Calculated properties

6-layer stack of H-MoTe2 in AbA BcB CaC AbA BcB CaC stacking, sites lettered from the bottom, anions in capitals / HSE06 on r2SCAN+rVV10 geometries (remark: not checked against measurements) / contribution of layer 6 from the bottom to the valence band maximum 99 % / E_CBM(0.60 Γ→K) − E_vac (top side) -3.983 eV / layer-projected weight of the conduction band minimum (CBM) on layer 1 from the bottom 27 % / layer-projected weight of the conduction band minimum (CBM) on layer 2 from the bottom 40 % / layer-projected weight of the conduction band minimum (CBM) on layer 3 from the bottom 23 % / layer-projected weight of the conduction band minimum (CBM) on layer 4 from the bottom 8 %
8-monolayer-thick MoSe2 film with AbA BcB CaC AbA BcB CaC AbA BcB stacking order, sites lettered from the bottom, anions in capitals / r2SCAN+rVV10 (remark: not checked against measurements) / contribution of layer 6 from the bottom to the valence band maximum 29 % / contribution of layer 7 from the bottom to the valence band maximum 46 % / contribution of layer 8 from the bottom to the valence band maximum 17 % / E_CBM(0.56 Γ→K) − E_vac (top side) -4.397 eV / layer-projected weight of the conduction band minimum (CBM) on layer 1 from the bottom 24 % / layer-projected weight of the conduction band minimum (CBM) on layer 2 from the bottom 39 %